At the rev-vdW-DF2 level, AlH3(N(CH3)3) adsorbed on Al-terminated θ-CuAl2(001) precovered with 2.2 Me-amd per nm² (1.83 nm² cell, Me-amd: N,N'-dimethylacetamidinate) (remark: the layer has a lower arrangement that the search missed) shows a shortest Al-Cu distance (adsorbate Al, surface Cu) of 2.52 Å, a minimum Al(ads)-Al(surf) bond distance of 2.69 Å, a shortest H-Al distance (adsorbate H, surface Al) of 1.76 Å, a d_Al–N of the adsorbed species of 2.18 Å, a d_C–N of the adsorbed species of 1.48 Å and a length of the longest Al-H bond within the adsorbed species of 1.79 Å.